First-principles data

Task: estimate the PBEsol result for tetragonal PdRhLa2 (P4/mmm, #123) (remark: doubtful).
Answer: ⟨vF⟩ 4.792 10⁵ m/s

Task: estimate the SCAN result for tetragonal AlIn2Sc (P4/mmm, #123) (remark: doubtful).
Answer: ⟨vF⟩ 6.051 10⁵ m/s

Task: estimate the LAK result for tetragonal Pt2PdFe (P4/mmm, #123) (uniaxially strained by -0.75% along [110]) (remark: doubtful).
Answer: ⟨vF⟩ 4.345 10⁵ m/s and spin polarization near the Fermi level -53.62 %

Q: What does HSEsol give for orthorhombic SnP3 (Pmm2, #25) (with the lattice vectors of SnAs3) (remark: doubtful)?
A: The ⟨vF⟩ is 8.230 10⁵ m/s.

Q: What does LDA give for tetragonal ZnNiPtTi (I-4m2, #119) (uniaxially strained by -1.5% along [100])?
A: The ⟨vF⟩ is 1.539 10⁵ m/s, the strain-induced change in total energy is 0.607 meV atom⁻¹ and the longitudinal stress in uniaxial tension (+) or compression (−) is -1.040 GPa.

Task: estimate the r2SCAN result for tetragonal ordered In0.5Ga0.5 (P4/mmm, #123) (with the lattice vectors of InSn) (remark: doubtful).
Answer: ⟨vF⟩ 12.86 10⁵ m/s

Q: What does PBEsol give for Pd2PtSn (P4/mmm) (-4.5% biaxial strain in the (001) plane, other dimensions held)?
A: The ⟨vF⟩ is 2.783 10⁵ m/s, the strain-induced change in total energy is 103.0 meV atom⁻¹ and the average in-plane stress (tensile positive) is -26.29 GPa.

Q: What does r2SCAN-L give for tetragonal ZnIr2Ge (P4/mmm, #123) (remark: doubtful)?
A: The ⟨vF⟩ is 3.420 10⁵ m/s.

Task: estimate the r2SCAN+D3(BJ) result for rhombohedral CuIrBa2 (R3m, #160) (remark: doubtful).
Answer: ⟨vF⟩ 2.800 10⁵ m/s

Q: What does OFR2 give for tetragonal SnAgCa2 (P4/mmm, #123) (remark: doubtful)?
A: The ⟨vF⟩ is 7.075 10⁵ m/s.

Task: estimate the r2SCAN result for B33 AlZr (remark: doubtful).
Answer: ⟨vF⟩ 4.574 10⁵ m/s

Task: estimate the r2SCAN+D3(BJ) result for L12 MgAg3 (remark: doubtful).
Answer: ⟨vF⟩ 12.85 10⁵ m/s

Q: What does HSE06 give for orthorhombic Al3Ni (Pmmm, #47) (remark: doubtful)?
A: The ⟨vF⟩ is 8.494 10⁵ m/s.

Task: estimate the WC result for cubic IrCuHf2 (Fm-3m, #225) (remark: doubtful).
Answer: ⟨vF⟩ 3.972 10⁵ m/s

Q: What does HSE06 give for rhombohedral Au (R-3m, #166) (remark: doubtful)?
A: The ⟨vF⟩ is 15.48 10⁵ m/s.

Task: estimate the SCAN result for tetragonal SnIn2Ag (P4mm, #99) (remark: doubtful).
Answer: ⟨vF⟩ 9.050 10⁵ m/s

Q: What does r2SCAN+SOC give for hexagonal Cu2SbTe (P-6m2, #187) (remark: doubtful)?
A: The ⟨vF⟩ is 7.965 10⁵ m/s.

Q: What does PBEsol give for trigonal BaSi2 (P-3m1) (at 4 GPa)?
A: The ⟨vF⟩ is 5.851 10⁵ m/s, the direction-averaged ωp is 4.410 eV, the free-carrier plasma energy in the ab plane is 4.762 eV, the free-carrier plasma energy in the c direction is 3.605 eV, the ⟨ρλ⟩ (orientational average) is 17.92 10⁻¹⁶ Ω m² and the in-plane ρλ product is 15.93 10⁻¹⁶ Ω m².

Q: What does vdW-DF3-opt1 give for LaBr2 (R3m) (-1.2% biaxial strain in the (0001) plane)?
A: The ⟨vF⟩ is 1.164 10⁵ m/s, the strain-induced change in total energy is 1.636 meV atom⁻¹ and the average in-plane stress (tensile positive) is -0.642 GPa.

Task: estimate the HISS result for orthorhombic TaHf2N (Cmmm, #65) (remark: doubtful).
Answer: ⟨vF⟩ 5.671 10⁵ m/s

Q: What does HSE06 give for tetragonal InAu (I4_1/amd, #141) (remark: doubtful)?
A: The ⟨vF⟩ is 12.15 10⁵ m/s.

Q: What does HISS give for L12 Pd3Ti?
A: The ⟨vF⟩ is 3.288 10⁵ m/s.

Q: What does PBEsol give for cubic YAl3 (Pm-3m, #221) (with the lattice vectors of Mg3Y) (remark: doubtful)?
A: The ⟨vF⟩ is 5.431 10⁵ m/s.

Task: estimate the r2SCAN result for hexagonal IrGe2 (P6/mmm, #191) (remark: doubtful).
Answer: ⟨vF⟩ 5.332 10⁵ m/s